Formula	Symmetry	Case	Theory	Remark	Result
YIn2Te2S2	Cm	-	hybrid DFT (HSE06)	-	density of states within about 0.2 eV of the Fermi energy 0.256 states/eV per atom
HfMo5	P4/mmm, #123	-	DFT (r2SCAN)	-	frequency of the lowest Γ-point optical mode (negative values denote imaginary frequencies) 81.42 1/cm
Cs4Na2Li2TeSe3	Fmm2, #42	at 6 GPa	PET-OMat-S (machine-learned potential)	-	V/N 28 Å³/atom
AgZn2GaO4	I-42m, #121	-	DFT-PBEsol	-	E_f -1.3 eV per atom
Ba2ScBiO6	R-3, #148	-	DFT (r2SCAN)	doubtful; without LO-TO splitting	highest-frequency Γ mode without LO–TO splitting 714 1/cm
Ti2TaW5	C2/m, #12	under biaxial strain of +1.5% in the (001) plane	PBEsol+DMFT	-	largest long-lived d-shell local moment in the paramagnetic state 0.136 μ_B; instantaneous d-shell moment (maximum over sites) 1.594 μ_B; quasiparticle mass renormalization 1.065
Y2CN2O2	P-3m1, #164	under biaxial strain of -3% in the (0001) plane	DD-RSH-CAM	-	calculated min. direct gap 6.389 eV
LiMgP	R-3m	-	PBEsol on HSE06 bands with spin–orbit coupling	doubtful	one-third of the trace of the hole mobility tensor at 300 K 45.47 cm²/(V s); mobility of holes parallel to the basal plane at T = 300 K 22.41 cm²/(V s)
BaCuSn3	I4mm, #107	-	optB88-vdW	-	density of states within about 0.2 eV of the Fermi energy 0.305 states/eV per atom; Hill-averaged shear modulus GH 19.87 GPa; Young's modulus (Voigt–Reuss–Hill average) 52.34 GPa; stiffness matrix element C11 64.81 GPa; stiffness matrix element C12 46.67 GPa; stiffness matrix element C13 31.69 GPa
NbWSe4	P2/m, #10	-	hybrid DFT (HSE06)	-	calculated energy band gap 0.0 eV
Ti5NbC3N3	P3m1, #156	-	DFT (r2SCAN)	-	E_f -1.4 eV per atom
Cs2AgIrCl6	P-3m1, #164	-	DFT (r2SCAN)	-	frequency of the lowest Γ-point optical mode (negative values denote imaginary frequencies) 40.29 1/cm
Cu2SnBr6	R-3, #148	at 2 GPa	vdW-DF2	without LO-TO splitting	highest-frequency Γ mode without LO–TO splitting 191 1/cm
Zr3CN2	P-62m	-	DFT (r2SCAN)	-	V/N 13 Å³/atom
SrAg2PbS4	I-42m, #121	ε_[100] = -0.75%, uniaxial	DFT-PBEsol	-	V/N 23 Å³/atom
TaIrRuAl	R3m, #160	-	MACE-MPA-0 (machine-learned potential)	-	bulk modulus K 278 GPa
Cd3Se2Te	P3m1	+1.5% biaxial strain in the (0001) plane	SevenNet-0 (machine-learned potential)	-	V/N 32 Å³/atom
LiRuCl6	R-3, #148	-	SevenNet-l3i5 (machine-learned potential)	not the ground state	frequency of the lowest Γ-point optical mode (negative values denote imaginary frequencies) 49.66 1/cm
Mg3Cu2In	P4/mmm, #123	-	PET-MAD-S 1.6 (machine-learned potential)	-	frequency of the lowest Γ-point optical mode (negative values denote imaginary frequencies) 67.27 1/cm
ScAlTa2O8	Imm2, #44	-	DFT-PBEsol	-	total (electronic + ionic) dielectric constant 42
Ag2RuBr6	Fm-3m, #225	at the lattice parameters of K2RuBr6	DFT (r2SCAN)	doubtful: the run may have ended in a false, metastable or unconverged electronic or spin state	frequency of the lowest Γ-point optical mode (negative values denote imaginary frequencies) -153.1 1/cm
Na2AlGaS4	I-4, #82	-	PET-OMAD-S (machine-learned potential)	-	E_f -1.1 eV per atom
Ga4AlP4As	Imm2, #44	-	DFT-PBEsol	-	E_f -0.4 eV per atom
GeSbSe3	R-3, #148	-	rVV10	-	V/N 28 Å³/atom